First-principles data

rev-vdW-DF2 run on B2 PdAl finished: Poisson's ratio (Hill average) = 0.355, longitudinal speed of sound in a polycrystal = 5.408 km/s, transverse speed of sound in a polycrystal = 2.562 km/s, elastic Debye temperature = 352.1 K